Computed values

When hexagonal Zr4GaN2 (P63/mmc, #194) is calculated with DFT (r2SCAN) (remark: the magnetic order is undecided), the net spin moment is 0.08 μ_B/atom.
We ran r2SCAN+rVV10 on orthorhombic nitrosyl fluoride (P212121, #19) and found that its net spin moment is 0.00 μ_B/atom.
We ran DFT (r2SCAN) on orthorhombic Ti4MoCo (Cmmm, #65) and found that its net spin moment is 0.53 μ_B/atom.
When tetragonal La4Zn3Bi8 (I-42m, #121) is calculated with r2SCAN+rVV10, the net spin moment is 0.00 μ_B/atom.
We ran DFT (r2SCAN) on ScZr4N5 (C2/m) and found that its net spin moment is 0.00 μ_B/atom.
When Ru2TiSi (Fm-3m) is calculated with DFT (r2SCAN), the net spin moment is 0.00 μ_B/atom.
We ran r2SCANh on ZrCuSiAs-type LaMnAsO (P4/nmm) and found that its net spin moment is 0.00 μ_B/atom.
We ran DFT (r2SCAN) on cubic strontium stannate and found that its net spin moment is 0.00 μ_B/atom.
When monoclinic C2H4B2O2 (C2/c, #15) is calculated with r2SCAN+rVV10, the net spin moment is 0.00 μ_B/atom.
When orthorhombic RbCdHfF7 (Cmcm, #63) is calculated with DFT (r2SCAN), the net spin moment is 0.00 μ_B/atom.
When triclinic Sn2Ge2O7 (P-1, #2) is calculated with DFT (r2SCAN), the net spin moment is 0.00 μ_B/atom.
We ran r2SCAN+rVV10 on MgInI3 (Cmcm) and found that its net spin moment is 0.00 μ_B/atom.
We ran r2SCAN+rVV10 on LiSnSbSe3 (P21/c) and found that its net spin moment is 0.00 μ_B/atom.
We ran hybrid DFT (HSE06) on orthorhombic Sc2TiO5 (Cmc21, #36) and found that its net spin moment is 0.00 μ_B/atom.
When tetragonal Cs3Te22 (I4/m, #87) is calculated with r2SCAN+rVV10, the net spin moment is 0.00 μ_B/atom.
When orthorhombic Hf3Re (Immm, #71) is calculated with DFT (PBEsol), the net spin moment is 0.00 μ_B/atom.
When SrS3 (P-421m) is calculated with DFT (r2SCAN), the net spin moment is 0.00 μ_B/atom.
We ran HSEsol on tetragonal CdIn2GeAs4 (I-42m, #121) and found that its net spin moment is 0.00 μ_B/atom.
When hexagonal Al2C (P63/mmc, #194) is calculated with DFT (r2SCAN), the net spin moment is 0.00 μ_B/atom.
We ran r2SCAN+rVV10 on orthorhombic ordered In0.5Ga0.5N (Pna21, #33) and found that its net spin moment is 0.00 μ_B/atom.
When tetragonal NbBe4 (I4/mmm, #139) is calculated with DFT (r2SCAN), the net spin moment is 0.00 μ_B/atom.
We ran hybrid DFT (HSE06) on orthorhombic ZrAsTe (Immm, #71) and found that its net spin moment is 0.00 μ_B/atom.
We ran r2SCAN+U+rVV10 on orthorhombic neodymium chromite (remark: 4f moments left out) and found that its net spin moment is 0.00 μ_B/atom.
When cubic V9Fe3Ga4 (P-43m, #215) is calculated with DFT (r2SCAN), the net spin moment is 0.56 μ_B/atom.
When hexagonal Ca2NiC (P-6m2, #187) is calculated with DFT (r2SCAN), the net spin moment is 0.07 μ_B/atom.
We ran r2SCAN+U on LiLa2RuO6 (P21/c) and found that its net spin moment is 0.00 μ_B/atom.
We ran hybrid DFT (HSE06) on orthorhombic Zn3WN4 (Pmm2, #25) and found that its net spin moment is 0.00 μ_B/atom.
We ran r2SCAN+rVV10 on rhombohedral InSbTe2 (R-3m, #166) and found that its net spin moment is 0.00 μ_B/atom.
When monoclinic Ca2P2Se6 (P21/c, #14) is calculated with DFT (r2SCAN), the net spin moment is 0.00 μ_B/atom.
When orthorhombic TiV2O4 (Cmmm, #65) is calculated with hybrid DFT (HSE06), the net spin moment is 0.00 μ_B/atom.
When PrRuSi (P4/nmm) is calculated with DFT (r2SCAN) (remark: 4f moments left out), the net spin moment is 0.00 μ_B/atom.
We ran HSE06+D3 on In7GaAs8 (P-4m2) and found that its net spin moment is 0.00 μ_B/atom.